At the GGA-PBEsol level, Pd₂InSb in P2₁/c, no. 14 shows a B0 of 114 GPa.
At the GGA-PBEsol level, Ta₂MoO₆ in P4₂/mnm, no. 136 shows a B0 of 257 GPa.
At the PET-OMat-S (machine-learned potential) level, ordered GaP₀.₆Sb₀.₄ in Imm2, no. 44 shows a B0 of 59 GPa.
According to PET-OMat-S (machine-learned potential), GeBiTe₃ in C2/m, no. 12 has a B0 of 29 GPa.
At the GGA-PBEsol level, YRu₂GeC in Cmcm, no. 63 shows a B0 of 187 GPa.
According to PET-OMat-S (machine-learned potential), ordered La₂S₀.₅Se₂.₅ in Immm, no. 71 has a B0 of 51 GPa.
According to MACE-MPA-0 (machine-learned potential), TiPd₄Ni₃Ge₄ in P-42m, no. 111 has a B0 of 133 GPa.
At the PET-OMAD-S (machine-learned potential) level, Sc4AsTe4 in I4/m shows a B0 of 55 GPa.
According to r2SCAN+rVV10, Co₂Se₂BrCl in P-1, no. 2 has a B0 of 38 GPa.
At the PET-OMat-S (machine-learned potential) level, Zn₂Ge₂Sb₃P in C2, no. 5 shows a B0 of 50 GPa.
At the EAM (force field) level, Pd₄Ni₅ in I4/mmm, no. 139 shows a B0 of 152 GPa.
At the HSE level, ZrTi₂MoZn₂ in Cmmm, no. 65 shows a B0 of 123 GPa.
According to SevenNet-l3i5 (machine-learned potential), SrCaSe2S2 in Pnc2 has a B0 of 44 GPa.
According to SevenNet-l3i5 (machine-learned potential), Ca₂LaYIr₂Zn₂ in C2, no. 5 has a B0 of 62 GPa.
According to GGA-PBEsol, Cu₂GeSSe₂ in Imm2, no. 44 has a B0 of 75 GPa.
According to GGA-PBEsol, Ti5FeN6 in C2/m (remark: not the ground state) has a B0 of 286 GPa.
At the GGA-PBEsol level, Ti₂Mo₂Ru in I4/mmm, no. 139 shows a B0 of 222 GPa.
According to SevenNet-l3i5 (machine-learned potential), Ba₄GeTeIBr in P2/m, no. 10 has a B0 of 19 GPa.
At the PET-OMat-S (machine-learned potential) level, CoRu3Ni2Ga6 in I4mm shows a B0 of 172 GPa.
According to PET-OMat-S (machine-learned potential), Ni₂Al in Pnma, no. 62 has a B0 of 173 GPa.
At the AM05 level, Ba₄O₃ in P-43m, no. 215 shows a B0 of 40 GPa.
According to HISS, PtZn₇ in Fm-3m, no. 225 has a B0 of 113 GPa.
According to MACE-MPA-0+D3(BJ) (machine-learned potential), HfZr₃S₆Se₂ in P2/m, no. 10 has a B0 of 37 GPa.
At the GGA-PBEsol level, Nb₄Co₃Ni₃Al₂ in Pm, no. 6 shows a B0 of 216 GPa.
According to PET-OMat-S (machine-learned potential), ZnPb₂SnSe₂S₂ in P2₁/m, no. 11 has a B0 of 21 GPa.
At the PET-OMat-S (machine-learned potential) level, CsCaInBr6 in P312 shows a B0 of 10 GPa.
According to GGA-PBEsol, Pd₄Ag₃ in Immm, no. 71 has a B0 of 164 GPa.
According to PET-OMAD-S (machine-learned potential), Ca₄Al₂N in I4₁/amd, no. 141 has a B0 of 47 GPa.
According to SevenNet-l3i5 (machine-learned potential), BaGe7As3P9 in P1 has a B0 of 32 GPa.
According to PET-MAD-S 1.6 (machine-learned potential), Be₃CuSe₂Te₂ in C2, no. 5 has a B0 of 61 GPa.
At the GGA-PBEsol level, K₂PbSnAs₂ in P3m1, no. 156 shows a B0 of 26 GPa.
At the GGA-PBEsol level, YAuCuIn in F-43m shows a B0 of 103 GPa.